Calculations on PdAuAgPb in R3̄m (at 5 GPa) with PET-OMAD-S (machine-learned potential) yield an average volume per atom of 17.6 Å³/atom.

With RPBE, we obtain for Hf₅ZrN₆ in P6̄m2 (-2.4% biaxial strain parallel to (112̄0)) an average DOS within approximately ±0.4 eV of the Fermi level of 0.219 states/eV per atom.